HSE run on diamond cubic Si (No. 227), substitutional zinc dopant next to a substitutional selenium dopant, lowest-energy configuration for each charge state finished: (+1/0) charge transition level above the VBM at -1.5% hydrostatic volume change = 0.029 eV, (+1/0) charge transition level above the VBM at +1.5% hydrostatic volume change = 0.049 eV, charge transition level ε(+1/0) relative to the VBM at -2% biaxial strain in the (001) plane, most favorable defect orientation = 0.018 eV, (+1/0) charge transition level above the VBM at -1% strain under uniaxial stress along [110], most favorable defect orientation = 0.015 eV, (+1/0) charge transition level above the VBM at +1% strain under uniaxial stress along [110], most favorable defect orientation = 0.031 eV
HSE run on wurtzite AlN (P63mc), Ge on Al's site next to S on N's site, in its lowest form at each charge (remark: the pair may not be bound; not checked against measurements) finished: (+2/0) charge transition level above the VBM at -1.5% hydrostatic volume change = 3.914 eV, (+2/0) charge transition level above the VBM at +1.5% hydrostatic volume change = 3.826 eV, ε(+2/0) − E_VBM at -2% biaxial (001) strain = 4.050 eV, ε(+2/0) − E_VBM at +2% biaxial (001) strain = 3.662 eV, (+2/0) charge transition level above the VBM at -1% strain under uniaxial stress along [100], most favorable defect orientation = 3.908 eV, (+2/0) charge transition level above the VBM at +1% strain under uniaxial stress along [100], most favorable defect orientation = 3.828 eV
HSE run on beta-Si₃N₄, magnesium substituting for silicon next to magnesium substituting for silicon, lowest-energy configuration for each charge state (remark: the pair may not be bound; the supercell may bias an open shell's anisotropy; not checked against measurements) finished: (-2/-3) charge transition level above the VBM at -1.5% hydrostatic volume change = 2.470 eV, (-2/-3) charge transition level above the VBM at +1.5% hydrostatic volume change = 2.240 eV, ε(-2/-3) − E_VBM at -2% biaxial (001) strain = 2.397 eV, ε(-2/-3) − E_VBM at +2% biaxial (001) strain = 2.379 eV, (-2/-3) charge transition level above the VBM at -1% strain under uniaxial stress along [100], most favorable defect orientation = 2.353 eV, (-2/-3) charge transition level above the VBM at +1% strain under uniaxial stress along [100], most favorable defect orientation = 2.340 eV
HSE run on monoclinic Ga₂O₃, zinc substituting for gallium next to sulfur substituting for oxygen, lowest-energy configuration for each charge state (remark: its two charges lie on unlike sites or axes; not checked against measurements) finished: (+1/-1) charge transition level above the VBM at -1.5% hydrostatic volume change = 1.991 eV, (+1/-1) charge transition level above the VBM at +1.5% hydrostatic volume change = 1.981 eV, ε(+1/-1) − E_VBM at -2% biaxial (001) strain = 2.012 eV, ε(+1/-1) − E_VBM at +2% biaxial (001) strain = 1.860 eV, (+1/-1) charge transition level above the VBM at -1% strain under uniaxial stress along [100] = 2.001 eV, (+1/-1) charge transition level above the VBM at +1% strain under uniaxial stress along [100] = 1.966 eV